Computed values

Q: What does RPBE//r2SCAN+rVV10 give for the reaction B2H6(g) → BH3* + BH3(g) (dissociative adsorption) at two neighbouring atoms of a step's edge (bare Si and bare Si) on 2×1-reconstructed Si(001) with unrebonded SB steps, otherwise H-terminated (surface supercell of 4.73 nm²) (remark: r2SCAN+rVV10 missed its lab check on barriers; a spin crossing wasn't calculated; no saddle was found)?
A: The energy barrier measured from the adsorbed state is 0.96 eV and the overall energy barrier including desorption (largest rise from any state to a later one) is 1.12 eV.

Q: What does r2SCAN-D4/SMD//B3LYP-D4 with 12 explicit outer waters give for the aqueous half-reaction [MoOF3(OH)2]²⁻ + H⁺ + e⁻ ⇌ [MoF3(OH)3]²⁻ (remark: the method's mean absolute error on like measurements is 0.30 V; a species may have a lower form)?
A: The E°_red (vs. SHE) is -0.53 V.

Task: estimate the PBE0-D3(BJ)//ωB97X-D3(BJ) result for dissociative electron attachment to gas-phase WHF3 yielding F⁻ and WHF2 (remark: not checked against measurements; a ground state's spin is unsure).
Answer: thermochemical reaction threshold ΔE(0 K) 2.23 eV

Task: estimate the r2SCAN molecular dynamics result for one impact of a neutral 25 eV Cl atom on bare monoclinic HfO2(-111) (incident along the normal, aimed at a point 0.1 Å from the highest Hf atom, on a line that passes 1.69 Å from O at the top and 0.10 Å from Hf 0.9 Å below the top, slab at 0 K, depths below the host's highest atom, negative above it) (remark: one trajectory, not a mean).
Answer: potential energy change at 33.9 fs 4.37 eV, potential energy change at 42.1 fs 1.74 eV, potential energy change at 50.1 fs 3.86 eV, potential energy change at 58.3 fs 5.12 eV, potential energy change at 98.8 fs 9.83 eV and potential energy change at 139 fs 10.17 eV

Task: estimate the rev-vdW-DF2 result for the reaction Ru(acac)2(CO)2* → Ru(acac)2(CO)* + CO* on Al-terminated RuAl(100) precovered with 1.9 acac per nm² (1.61 nm² cell, acac: acetylacetonate) (remark: this method missed its lab check on clean surfaces' barriers; the barrier may be too high, as the path starts above the reactants' lowest state; the saddle has no imaginary mode on a rigid slab; the clean surface was searched harder than the layer; it binds differently on the clean surface).
Answer: ETS(covered) − ETS(clean), both relative to the gas phase 0.41 eV

Task: estimate the rev-vdW-DF2 result for the reaction iPr-dad* → CH3CH(CH3)NCHCNCH(CH3)CH3* + H* on Si-terminated CoSi2(111) (iPr-dad: 1,4-diisopropyl-1,4-diazabutadiene) (remark: the barrier may be too low, as DFT didn't follow the whole path).
Answer: TS C···H distance (bond cleavage) 1.57 Å, magnitude of the imaginary frequency at the transition state in the rigid-slab approximation 533 cm⁻¹, net charge on the adsorbate at the saddle point (Bader partitioning) -1.39 e and ΔE_ZPE‡ for the forward reaction -0.19 eV

Task: estimate the optB88-vdW result for the TiF4/C54-TiSi2(001) adsorption system with a bare substrate (undissociated, 0.64 molecules/nm²) (remark: not checked against measurements; the thin slab distorts; the surface is metastable, as it has a lower form).
Answer: adsorption energy (negative if bound) -2.59 eV

Q: What does DFT (PBEsol) give for a 4-atom Pt cluster on monolayer WS2 (unreacted with the surface) (remark: the same calculation in r2SCAN+rVV10 missed its lab check)?
A: The energy of the heaped or upright form less the flat-lying form is -1.48 eV.

Q: What does r2SCAN+rVV10 give for lanthanum-doped tetragonal HfO2 (space group P42/nmc) with La on 6.25% of its cation sites and compensating vacancies on 1.56% of its O sites (fully relaxed Hf30La2O63 supercell, one special quasi-random structure) (remark: the tetragonal cell is distorted, and is tetragonal only on average)?
A: The average QTAIM atomic charge of La is 2.15 e, the average QTAIM atomic charge of Hf is 2.73 e and the average QTAIM atomic charge of O is -1.37 e.

Task: estimate the PBEsol ΔSCF on r2SCAN geometries result for substitutional Sb on the Ga site in beta-gallium oxide (charge 0, on the Ga site with 6 O at 1.94 to 2.07 Å, atom: O with 2 Ga at 1.82 Å and 1 Sb at 2.15 Å, 2.1 Å from the defect) (remark: such values missed their lab check).
Answer: oxygen 1s core-electron binding energy minus its value at the same site in the defect-free lattice -0.47 eV and O 1s core-level binding energy shift relative to the average over O sites in the perfect crystal -0.36 eV

Q: What does LAK on r2SCAN geometries give for an O atom (neighbours Ga at 1.80 Å (which has 3 O), Zn at 1.98 Å (5 O), Zn at 1.98 Å (5 O); 2.04 Å from the defect) at an O vacancy holding one H (charge 0; as H on metal; the missing O was bonded to 2 Ga and 1 Zn; nearest metals Ga at 1.6 Å, Ga at 1.8 Å, Zn at 2.1 Å, Ga at 3.2 Å and Ga at 3.3 Å) in amorphous Ga-Zn oxide (Ga:Zn = 2:1) (remark: a learned potential made the glass; this form is never the stable one in HSE06)?
A: The local s spin magnetization inside the PAW sphere is 0.003 electrons and the p-electron spin moment of the atom within its PAW sphere is 0.069 electrons.

Task: estimate the r2SCAN+rVV10 result for Mo(C6H6)2 adsorbed on a full inhibitor layer of acetic acid (bound by AcOH + NH2* → C2H3O2* + NH3; 4.3 per nm²) on amorphous Si3N4 with 4.3 NH2 and 4.3 NH per nm² (1.16 nm² cell) (remark: not checked against measurements; a structure isn't fully relaxed; one patch of a glass that a learned potential made; the slab has a lower form).
Answer: E_ads of the molecule (negative = bound) -0.74 eV

Q: What does r2SCAN+rVV10 give for one Ir atom on free-standing monolayer h-BN with a Stone-Wales defect (at the transition state for passing through) (remark: the atom heals the defect)?
A: The h above the central plane of the sheet is 1.69 Å, the Ir Bader charge is -0.32 e, the Hirshfeld spin population of Ir, N↑ − N↓ is 0.60 μB, the net spin moment is 1 μB, the shortest Ir-B distance is 2.03 Å and the shortest Ir-N distance is 2.12 Å.

Task: estimate the rev-vdW-DF2 result for an ordered monolayer of the alkyne C10H18 (R-C≡CH → RCC* + ½ H2, R = octyl) on adsorbate-free TiN(100) (1-molecule cell, 3.74 molecules/nm²).
Answer: n(gauche) for the tail bonds 0 per cell, average number of bonds to the surface 1 per molecule and bond distance between the adsorbate C and the surface Ti 2.07 Å

Q: What does DD-r2SCAN give for substitutional Os on the Si site in quartz (silica) in P3221 (total magnetic moment 3 μB for q = -1 and 2 μB for q = -2, metastable configuration at q = -1) (remark: such values missed their lab check)?
A: The vertical transition energy for radiative electron capture, initial charge state -1 is 0.29 eV, the vertical absorption energy for exciting an electron from the defect at charge -2 to the conduction band is 4.80 eV, the vertical emission energy for radiative hole capture at charge state -2 is 5.78 eV and the vertical hole photoionization energy of the defect in charge state -1 is 10.29 eV.

Task: estimate the B2GP-PLYP-D3(BJ)//ωB97X-D3(BJ) result for gaseous MoCl4I (name: tetrachloroiodomolybdenum) (remark: not checked against measurements; spin-contaminated; an electronic state is unsure; probably a little low, as the bonds to iodine come out too short).
Answer: vertical detachment energy (VDE) of the anion 4.69 eV